low-density amorphous InGaZnO4 (5.53 g/cm³), Zn atom (bonded to 4 O; 3.47 Å from the defect) at an O vacancy with one H 4.3 Å away (charge +1; as H on metal; the missing O was bonded to 3 Ga and 1 Zn; the metals nearest to the vacant site are Ga at 2.1 Å, Zn at 2.2 Å, Ga at 2.4 Å, Ga at 2.5 Å and Ga at 3.1 Å) by HSE06 on r²SCAN geometries (remark: such values missed their lab check; a learned potential made the glass; the structure isn't a minimum in HSE06; the sign means little, as η is near 1) → C_Q(⁶⁷Zn) -19.4 MHz
clean monoclinic HfO2(-111) surface, Cl atom (bonded to 2 Hf of the surface) of reacted PCl3 (split into Cl2P (on Hf and O) and Cl (on Hf)), adsorbate coverage of 0.76 per nm² by HSE06 ΔSCF on r²SCAN+rVV10 geometries (remark: not checked against measurements; other products may be lower) → chemical shift ΔEb of the chlorine 2p3/2 binding energy relative to chlorine bonded to phosphorus in PCl3 vapour -2.89 eV
Ge (space group Fd-3m), ordered alloy with C on 1 of 16 Ge sites, neutral Ge15C cell of symmetry F-43m, in tension along [111], other stresses relaxed by RPBE (remark: not checked against measurements; earlier instabilities weren't tested) → ideal tensile strength (ITS, first local maximum in true stress) 8.07 GPa, nominal tensile strain at the stress maximum 16.9 %, Δσ_ideal/σ_ideal(pure host) -26.0 %
wurtzite-type GaN with calcium substituted on 8.33% and zirconium on 8.33% of the cation sites, +2% biaxially strained (0001) film, disorder represented by a single Ga40Ca4Zr4N48 SQS, concerted polarization flip through the flat-layered hexagonal structure by GGA-PBEsol (remark: the same calculation in r2SCAN+rVV10 missed its lab check; real films switch at far lower fields) → Ec (intrinsic, max. path slope, forward) 26.4 MV/cm, intrinsic coercive field from the maximum slope of the switching path, backward 25.7 MV/cm
substitutional Ta on the Pd site in amorphous Pd80Si20, site-averaged by RPBE on r²SCAN geometries (remark: not checked against measurements; a learned potential made the glass; some hops differ from the host atom's; sites were chosen for an easy hop of the host's atom) → impurity–vacancy binding energy with a neighboring V_Pd (positive values mean attraction) -0.21 eV
SiH3CH3(ads) → CH3(ads) + SiH3(ads) on TaSi2(10-12) (Si termination, Br precoverage 7.9 nm⁻²), surface cell area 1.53 nm² by RPBE//rev-vdW-DF2 (remark: the surface itself rearranges; an adsorbed state may be short-lived; the layer has a lower arrangement that the search missed; the layer rearranges into a higher form than its reference, and a lower one may exist; may include a further rebuilding of the surface; the reactant is unbound in this method, so this means little) → Ea from the adsorbed reactant 4.92 eV
OOH on C2H5-precovered Ru(0001) (5.9 C2H5/nm²), surface cell area 1.02 nm² by rev-vdW-DF2 (remark: an adsorbed state may be short-lived) → net charge of the adsorbed species by Bader analysis -0.59 e, work-function difference between the surface with and without the adsorbate 0.09 eV, largest harmonic frequency of the adsorbed species 3591 cm-1
GaN, Mg_Ga-Ca_Ga pair, lowest-energy configuration for each charge state by HSE06 (remark: not checked against measurements) → E(0/1-) - E_VBM 0.40 eV, pressure coefficient of ε(0/-1) − EV -3 meV/GPa, ∂(E_CBM − ε(0/-1))/∂P 41 meV/GPa
reaction intermediate of GaF3 + SnCl4 → GaClF2 + SnCl3F (ligand exchange, gas phase), singlet, with both the reactant and the product bonds by ωB97X-D3(BJ) → distance between the Ga and F atoms whose bond is broken in the reaction 1.85 Å, Ga–F Mayer BO (bond cleaved in the reaction) 0.63, distance between the Sn and Cl atoms whose bond is broken in the reaction 2.46 Å, Sn–Cl Mayer BO (bond cleaved in the reaction) 0.66, separation of the gallium and chlorine atoms between which the reaction forms a bond 2.30 Å, Mayer bond order (MBO) of the Ga–Cl bond created during the reaction 0.58
C on O's site near the interface of amorphous HfO2 on amorphous InGaZn4O7, 0.2 Å into the amorphous HfO2 from interface 1 by TASK (remark: one site in one model; one charge is only metastable; includes a wider rearrangement of the stack; an unsure charge correction; its depth differs with its charge; the same calculation in HSE06 missed its lab check) → trap energy ET − EV for the +6/+5 transition, with respect to the a-InGaZn4O7 valence band 2.42 eV
hydrogen transfer from cyclo[CH2CH2CH2CHCH]* to the Ni/Si-terminated NiSi(010) surface (axes b < a < c), giving cyclo[CH2CH2CHCHCH]* + H* by harmonic transition-state theory on optB88-vdW//rev-vdW-DF2 (remark: the same calculation in rev-vdW-DF2 missed its lab check on barriers; the saddle has no imaginary mode on a rigid slab; the barrier may be too low, as DFT didn't follow the whole path) → 200 °C forward rate constant, log10(k/s⁻¹) 0.3, 300 °C forward rate constant, log10(k/s⁻¹) 2.3, 400 °C forward rate constant, log10(k/s⁻¹) 3.8, log10 of the backward rate constant in site⁻¹ s⁻¹ at 300 °C and unit coverages 4.8, log10 of the probability of reaction per surface impingement from the gas at 300 °C -0.1
bimolecular gas-phase exchange GaH(CH3)2 + AlH3 → GaH2(CH3) + AlH2(CH3) by PW6B95-D3(BJ)//ωB97X-D3(BJ) (remark: not checked against measurements) → ΔH of reaction at 298 K -12.0 kJ mol⁻¹